1. NaAg$_2$TiF$_7$ (sodium silver titanium fluoride) [Cm, no. 8]: PBEsol (remark: doubtful: the cell and its end members may not have kept one structure) ΔE$_{mix}$ vs. R3m Ag$_3$TiF$_7$ and R3m Na$_3$TiF$_7$ 4.589 meV per atom